DFT results

Tl2TaNbS5O in Pmmm, at 2 GPa by PBEsol -> volume 20.4 A^3/atom
GeSi5 in P-3m1 by LDA -> volume 19.9 A^3/atom